Relaxed structures from a DFT study of Sn on In's site at the P core of the 90° Shockley partial in InP (F-43m)

They can include metastable forms and reference structures, such as a clean host or a free molecule. Learned potentials proposed many of the starting structures, and made any amorphous part.

The defect in the dipole's cell (In287P288Sn, charge -1), relaxed in r2SCAN:
576
Lattice="20.4103 -20.5032 0.021 22.9027 20.5032 -0.0398 0 0 16.707" pbc="T T T"
P 21.236 -17.519 0.042
In 23.626 -16.657 0.031
P 16.284 -14.087 0.03
P 23.518 -14.096 0.015
In 18.702 -13.238 0.023
P 11.415 -10.668 0.034
P 18.676 -10.674 0.012
In 13.84 -9.802 0.01
In 21.088 -9.822 0.004
In 8.949 -6.37 0.026
In 30.689 -6.41 0.012
P 37.694 -3.914 0.014
P 8.851 -3.815 0.026
In 3.973 -2.987 0.033
P 39.778 -0.446 -0.001
In 8.191 0.401 0.044
P 36.894 2.939 0.031
In 39.304 3.853 0.011
P 24.597 6.425 -0.017
P 31.886 6.351 0.022
P 17.444 6.451 -0.011
In 34.309 7.249 0.006
In 19.835 7.294 -0.014
In 27.022 7.265 -0.013
P 19.838 9.844 -0.002
P 27.052 9.826 -0.006
In 15.048 10.638 0.006
In 22.239 10.694 -0.007
In 29.474 10.681 0.004
P 14.994 13.183 0.047
P 22.184 13.247 0.003
P 29.438 13.244 -0.006
In 17.389 14.048 -0.006
In 24.59 14.099 -0.004
P 24.466 16.653 -0.001
In 19.647 17.501 0
P 3.587 -0.445 0.107
In 1.177 0.433 0.078
In 31.886 3.766 0.061
In 33.21 -3.066 0.23
In 14.544 0.596 0.192
P 33.946 -0.605 0.838
In 12.059 0.594 1.465
P 35.97 -0.61 1.811
P 12.75 -3.72 1.934
P 29.992 -0.495 1.915
In 12.67 -6.299 2.038
P 27.214 -3.864 2.041
In 29.61 -3.032 2.05
P 22.93 -0.425 2.038
In 25.37 0.45 1.96
P 11.43 3.039 2.013
P 25.706 2.994 2.039
In 28.168 3.816 2.038
In 6.761 3.891 2.041
In 13.79 3.946 2.039
In 9.066 7.272 2.027
P 17.634 -17.507 2.132
In 20.04 -16.651 2.127
P 19.914 -14.094 2.11
P 27.085 -14.064 2.07
In 15.026 -13.272 2.118
In 22.317 -13.244 2.1
P 15.033 -10.688 2.105
P 22.282 -10.685 2.09
P 29.448 -10.688 2.069
In 31.856 -9.905 2.072
In 10.215 -9.765 2.126
In 17.458 -9.827 2.102
In 24.678 -9.824 2.086
P 31.845 -7.37 2.059
P 17.514 -7.258 2.1
P 24.714 -7.268 2.074
P 10.23 -7.178 2.113
In 19.938 -6.404 2.085
In 27.11 -6.418 2.073
P 5.229 -3.824 2.132
P 20.087 -3.843 2.085
In 36.517 -3.115 2.118
In 22.507 -2.964 2.058
In 15.274 -2.926 2.059
P 15.903 -0.439 2.115
In 18.273 0.432 2.1
In 40.861 0.445 2.11
P 4.401 2.973 2.094
P 18.507 2.99 2.074
In 35.548 3.709 2.098
In 20.899 3.864 2.073
P 35.505 6.314 2.085
P 21.002 6.422 2.079
P 28.244 6.386 2.065
P 13.842 6.482 2.066
In 30.679 7.238 2.112
In 16.248 7.27 2.077
In 23.407 7.282 2.078
P 16.243 9.814 2.093
P 23.435 9.84 2.087
P 30.705 9.821 2.092
In 18.633 10.68 2.089
In 25.849 10.693 2.086
P 18.569 13.23 2.101
P 25.811 13.254 2.09
In 20.962 14.093 2.089
In 28.229 14.119 2.091
P 20.833 16.645 2.096
In 23.223 17.509 2.082
P 22.86 20.057 2.089
In 34.228 -6.537 2.192
In 7.65 -2.922 2.158
In 4.812 0.428 2.172
P 33.024 2.883 2.208
P 34.169 -4.011 2.344
P 7.262 -0.38 2.27
In 32.307 0.409 2.516
P 12.322 -0.42 3.856
In 28.81 0.422 3.978
P 30.627 -4.088 4.108
P 23.665 -3.849 4.143
In 26.066 -2.984 4.123
In 11.643 -2.886 4.095
P 26.422 -0.441 4.096
P 39.569 -0.436 4.117
In 37.079 0.412 4.119
P 29.352 2.94 4.148
P 14.924 2.981 4.115
In 10.272 3.931 4.113
In 24.51 3.854 4.139
P 10.261 6.474 4.114
P 21.232 -17.523 4.214
In 23.628 -16.668 4.203
P 16.272 -14.108 4.201
P 23.504 -14.112 4.189
In 18.69 -13.253 4.195
In 25.896 -13.261 4.174
P 11.42 -10.681 4.205
P 18.67 -10.69 4.185
P 25.846 -10.708 4.169
In 28.241 -9.883 4.159
In 13.832 -9.771 4.185
In 21.081 -9.836 4.177
P 21.13 -7.276 4.169
P 28.239 -7.343 4.154
P 13.86 -7.185 4.159
In 30.651 -6.603 4.159
In 16.309 -6.366 4.186
In 23.53 -6.404 4.158
In 9.031 -6.244 4.207
P 37.669 -3.875 4.243
P 16.427 -3.801 4.189
P 9.069 -3.637 4.214
In 3.936 -2.995 4.207
In 18.892 -2.963 4.17
P 3.542 -0.451 4.2
P 19.357 -0.431 4.226
In 1.131 0.425 4.201
In 14.716 0.406 4.191
In 21.786 0.44 4.163
P 22.088 2.991 4.152
P 36.848 2.966 4.174
P 7.883 3.1 4.15
In 17.312 3.84 4.154
In 39.284 3.83 4.167
P 17.406 6.4 4.169
P 24.619 6.417 4.156
P 31.874 6.362 4.222
In 34.312 7.231 4.179
In 12.656 7.286 4.157
In 19.801 7.267 4.167
In 27.044 7.269 4.158
P 12.641 9.823 4.156
P 19.817 9.824 4.18
P 27.083 9.84 4.166
In 15.052 10.616 4.192
In 22.218 10.685 4.174
In 29.506 10.723 4.178
P 15.02 13.147 4.235
P 22.16 13.241 4.182
P 29.511 13.306 4.171
In 17.379 14.078 4.197
In 24.567 14.092 4.174
P 24.434 16.647 4.175
In 19.617 17.527 4.172
In 31.846 3.785 4.285
In 32.921 -3.137 4.408
In 8.375 0.583 4.397
P 32.201 -0.653 4.921
In 10.856 0.587 5.661
P 30.164 -0.665 5.854
P 29.443 -10.697 6.246
P 24.689 -7.286 6.25
In 27.086 -6.456 6.235
P 27.153 -3.907 6.22
P 20.097 -3.849 6.247
In 29.548 -3.15 6.17
In 22.518 -2.976 6.241
P 22.946 -0.439 6.246
P 36.058 -0.45 6.246
In 40.781 0.424 6.235
In 25.355 0.454 6.225
P 11.441 3.038 6.178
P 18.485 2.982 6.245
P 25.694 2.998 6.236
In 20.892 3.846 6.236
In 28.143 3.835 6.227
In 13.826 3.867 6.22
P 13.836 6.425 6.233
P 20.999 6.408 6.248
In 9.064 7.261 6.213
In 23.407 7.268 6.242
P 22.833 20.073 6.237
P 17.596 -17.519 6.3
In 20.01 -16.671 6.295
P 19.896 -14.109 6.287
P 27.08 -14.076 6.275
In 22.301 -13.26 6.277
In 15.066 -13.233 6.293
P 15.05 -10.661 6.269
P 22.266 -10.7 6.269
In 31.846 -9.891 6.267
In 10.221 -9.778 6.296
In 17.473 -9.819 6.273
In 24.661 -9.839 6.251
P 31.832 -7.358 6.278
P 17.527 -7.257 6.26
P 10.233 -7.187 6.291
In 34.224 -6.523 6.329
In 19.949 -6.405 6.26
In 12.67 -6.304 6.272
P 5.205 -3.852 6.281
P 12.741 -3.718 6.275
In 36.448 -2.982 6.316
In 7.614 -2.928 6.277
In 15.244 -2.91 6.3
P 7.002 -0.438 6.324
In 4.634 0.417 6.316
In 18.117 0.436 6.299
P 4.386 2.976 6.276
In 35.633 3.824 6.303
In 6.758 3.876 6.265
P 28.24 6.4 6.254
P 35.554 6.395 6.27
In 16.232 7.259 6.261
In 30.673 7.255 6.303
P 16.235 9.808 6.287
P 23.433 9.827 6.254
P 30.703 9.832 6.274
In 18.623 10.685 6.268
In 25.847 10.677 6.254
P 18.56 13.236 6.291
P 25.801 13.236 6.254
In 20.95 14.109 6.267
In 28.216 14.098 6.252
P 20.814 16.664 6.267
In 23.206 17.524 6.258
P 34.15 -4.006 6.414
P 15.657 -0.373 6.413
P 33.194 2.97 6.359
In 33.639 0.46 6.683
P 10.581 -0.439 8.034
In 29.174 0.393 8.143
P 26.65 -0.44 8.228
In 25.884 -13.224 8.346
P 25.849 -10.677 8.342
In 28.249 -9.862 8.325
P 28.251 -7.318 8.329
P 13.892 -7.234 8.336
In 30.633 -6.483 8.334
In 23.543 -6.4 8.346
P 30.661 -3.961 8.303
P 16.48 -3.842 8.344
P 23.684 -3.84 8.334
In 18.923 -2.984 8.342
In 26.089 -2.956 8.31
In 11.27 -2.909 8.267
P 19.361 -0.45 8.334
In 21.765 0.444 8.314
P 29.41 2.945 8.284
P 7.939 2.979 8.331
P 22.073 2.992 8.328
P 15.006 3.111 8.329
In 10.298 3.89 8.276
In 17.381 3.908 8.338
In 24.495 3.862 8.323
P 10.259 6.44 8.295
P 24.603 6.418 8.337
P 17.443 6.451 8.346
In 12.656 7.259 8.32
In 19.833 7.296 8.337
In 27.029 7.256 8.344
P 12.644 9.807 8.33
P 19.837 9.846 8.349
P 27.055 9.819 8.348
In 22.236 10.701 8.341
P 29.44 13.24 8.349
P 22.177 13.254 8.345
In 24.583 14.104 8.342
P 24.455 16.659 8.336
P 21.218 -17.527 8.383
In 23.611 -16.67 8.378
P 16.276 -14.102 8.385
P 23.503 -14.11 8.365
In 18.691 -13.247 8.378
P 11.419 -10.682 8.39
P 18.671 -10.681 8.367
In 13.841 -9.807 8.366
In 21.083 -9.828 8.359
P 21.135 -7.265 8.355
In 8.951 -6.373 8.38
In 16.33 -6.397 8.353
P 37.628 -3.852 8.409
P 8.853 -3.817 8.38
In 3.963 -2.984 8.377
P 3.549 -0.445 8.437
P 39.671 -0.434 8.35
In 37.196 0.346 8.435
In 1.123 0.421 8.379
In 8.192 0.401 8.396
P 36.864 2.93 8.374
In 31.895 3.76 8.438
In 39.27 3.831 8.362
P 31.89 6.348 8.387
In 34.32 7.229 8.374
In 15.041 10.652 8.374
In 29.476 10.676 8.366
P 14.974 13.195 8.425
In 17.35 14.109 8.371
In 19.593 17.525 8.356
In 33.01 -3.054 8.478
In 14.543 0.598 8.545
P 33.661 -0.701 8.865
In 12.058 0.595 9.819
P 12.751 -3.723 10.287
In 25.397 0.439 10.315
P 27.085 -14.063 10.42
P 22.282 -10.688 10.445
P 29.449 -10.687 10.411
In 31.858 -9.912 10.441
In 24.677 -9.83 10.435
P 24.717 -7.274 10.44
P 31.846 -7.346 10.44
In 19.938 -6.403 10.442
In 27.104 -6.412 10.397
In 12.669 -6.303 10.391
P 27.19 -3.868 10.414
P 20.092 -3.842 10.442
In 22.514 -2.962 10.417
In 29.58 -3.04 10.378
In 15.274 -2.928 10.41
P 29.992 -0.518 10.355
P 22.947 -0.425 10.394
In 18.274 0.43 10.448
In 40.867 0.432 10.427
P 4.396 2.974 10.44
P 11.43 3.04 10.367
P 18.508 2.987 10.425
P 25.715 2.987 10.396
In 28.181 3.801 10.397
In 6.757 3.89 10.392
In 13.791 3.944 10.394
In 20.901 3.862 10.421
P 21.005 6.419 10.426
P 28.251 6.375 10.423
P 13.846 6.48 10.423
In 9.068 7.268 10.377
In 16.25 7.274 10.434
In 23.408 7.283 10.426
P 23.436 9.841 10.432
In 18.635 10.689 10.436
In 25.849 10.696 10.434
P 18.571 13.238 10.439
P 25.809 13.257 10.434
In 20.962 14.102 10.434
In 28.226 14.123 10.44
P 20.83 16.649 10.426
In 23.217 17.511 10.422
P 22.871 20.059 10.421
P 17.621 -17.514 10.48
In 20.025 -16.658 10.473
P 19.914 -14.098 10.462
In 15.025 -13.28 10.475
In 22.316 -13.248 10.453
P 15.035 -10.693 10.46
In 10.217 -9.773 10.48
In 17.458 -9.827 10.456
P 17.514 -7.258 10.455
P 10.23 -7.184 10.466
P 5.224 -3.82 10.476
In 7.646 -2.919 10.506
In 36.492 -2.87 10.502
P 15.904 -0.441 10.464
P 36.031 -0.395 10.549
In 4.794 0.426 10.502
In 35.582 3.659 10.49
P 35.515 6.286 10.451
In 30.689 7.222 10.481
P 16.247 9.819 10.45
P 30.708 9.809 10.453
In 34.245 -6.422 10.553
P 34.149 -3.904 10.616
P 7.248 -0.379 10.615
P 33.057 2.836 10.56
In 32.41 0.317 10.771
P 12.321 -0.421 12.208
In 11.641 -2.887 12.445
In 28.813 0.42 12.375
In 37.416 0.419 12.443
P 23.514 -14.103 12.541
In 18.709 -13.237 12.549
In 25.907 -13.25 12.527
P 18.682 -10.677 12.54
P 25.863 -10.688 12.523
In 28.268 -9.899 12.511
In 13.831 -9.774 12.536
In 21.091 -9.826 12.533
P 21.137 -7.268 12.527
P 28.268 -7.325 12.51
P 13.858 -7.187 12.512
Sn 30.662 -6.557 12.511
In 16.306 -6.366 12.538
In 23.536 -6.395 12.518
P 30.652 -4.064 12.479
P 37.7 -3.867 12.539
P 16.425 -3.801 12.541
P 23.669 -3.842 12.51
In 18.889 -2.961 12.522
In 26.068 -2.975 12.5
P 3.554 -0.448 12.546
P 26.421 -0.437 12.474
In 1.148 0.432 12.534
In 14.716 0.401 12.541
In 21.781 0.443 12.507
P 29.362 2.934 12.516
P 14.926 2.976 12.467
P 22.087 2.993 12.502
P 7.88 3.104 12.503
In 17.314 3.836 12.504
In 10.271 3.935 12.467
In 24.509 3.857 12.485
In 39.31 3.857 12.532
P 17.411 6.396 12.519
P 24.617 6.42 12.505
P 10.263 6.481 12.469
In 34.317 7.22 12.528
In 12.661 7.283 12.513
In 19.805 7.263 12.513
In 27.041 7.274 12.503
P 12.656 9.827 12.512
P 19.824 9.818 12.52
P 27.08 9.845 12.515
In 15.062 10.643 12.541
In 22.223 10.685 12.52
In 29.504 10.726 12.529
P 22.168 13.24 12.522
P 29.508 13.309 12.521
In 17.403 14.098 12.536
In 24.572 14.095 12.521
P 24.437 16.648 12.516
In 19.659 17.524 12.531
P 21.232 -17.517 12.561
In 23.63 -16.663 12.552
P 16.297 -14.085 12.557
P 11.42 -10.689 12.56
In 9.029 -6.243 12.556
P 9.066 -3.635 12.563
In 3.937 -2.993 12.555
P 19.354 -0.431 12.575
P 39.833 -0.433 12.575
P 36.912 2.967 12.576
In 31.881 3.719 12.639
P 31.888 6.318 12.585
P 15.029 13.182 12.574
In 32.986 -3.096 12.732
In 8.366 0.585 12.743
P 32.285 -0.632 13.357
In 10.851 0.587 14.009
P 30.213 -0.645 14.241
P 36.247 -0.462 14.539
P 11.438 3.038 14.53
P 19.917 -14.092 14.642
P 27.085 -14.066 14.63
In 15.073 -13.225 14.641
In 22.321 -13.246 14.632
P 15.052 -10.655 14.623
P 22.285 -10.685 14.622
P 29.451 -10.684 14.611
In 31.853 -9.892 14.611
In 10.217 -9.773 14.643
In 17.476 -9.814 14.626
In 24.681 -9.827 14.612
P 17.525 -7.253 14.613
P 24.721 -7.271 14.598
P 31.843 -7.322 14.608
P 10.229 -7.184 14.642
In 19.945 -6.401 14.613
In 27.113 -6.424 14.625
In 12.667 -6.303 14.624
P 27.198 -3.882 14.588
P 5.202 -3.848 14.634
P 20.09 -3.846 14.601
P 12.738 -3.717 14.627
In 29.595 -3.114 14.578
In 22.508 -2.97 14.598
In 36.547 -3.005 14.628
In 7.612 -2.926 14.63
P 22.923 -0.433 14.6
In 18.115 0.436 14.65
In 25.321 0.469 14.575
In 40.968 0.456 14.641
P 4.385 2.981 14.629
P 18.485 2.982 14.597
P 25.687 3.008 14.587
In 20.89 3.848 14.587
In 6.758 3.882 14.619
In 13.827 3.858 14.571
In 28.134 3.856 14.567
P 13.842 6.417 14.583
P 20.999 6.409 14.6
P 28.234 6.415 14.602
P 35.559 6.406 14.63
In 9.07 7.265 14.571
In 16.235 7.256 14.608
In 23.405 7.27 14.592
In 30.675 7.25 14.64
P 16.244 9.806 14.627
P 23.431 9.83 14.606
P 30.702 9.829 14.622
In 18.638 10.668 14.611
In 25.845 10.68 14.604
P 18.588 13.216 14.615
P 25.8 13.24 14.607
In 20.976 14.094 14.62
In 28.215 14.102 14.603
P 20.853 16.644 14.621
In 23.239 17.517 14.618
P 22.965 20.073 14.631
P 17.633 -17.505 14.669
In 20.038 -16.651 14.657
In 34.269 -6.475 14.672
In 15.241 -2.911 14.652
P 7.002 -0.435 14.677
In 4.633 0.421 14.671
P 33.247 2.916 14.747
In 35.674 3.841 14.651
P 34.208 -3.946 14.771
P 15.656 -0.374 14.766
In 33.914 0.429 15.061
P 10.58 -0.437 16.385
In 29.101 0.433 16.458
In 11.268 -2.907 16.619
P 26.609 -0.427 16.574
In 37.377 0.396 16.619
P 29.395 2.971 16.626
In 10.297 3.89 16.629
In 25.898 -13.204 16.705
P 25.873 -10.653 16.701
In 28.274 -9.826 16.698
P 21.139 -7.26 16.702
P 28.304 -7.27 16.697
P 13.89 -7.23 16.689
In 16.328 -6.395 16.706
In 23.547 -6.395 16.692
P 30.798 -3.861 16.684
P 16.474 -3.84 16.698
P 23.685 -3.836 16.682
In 18.915 -2.981 16.696
In 26.087 -2.951 16.668
P 19.35 -0.448 16.69
In 21.749 0.451 16.67
P 7.938 2.98 16.684
P 22.067 2.998 16.683
P 15.006 3.109 16.683
In 17.381 3.907 16.691
In 24.487 3.871 16.673
P 10.259 6.44 16.652
In 12.658 7.256 16.665
P 12.648 9.805 16.67
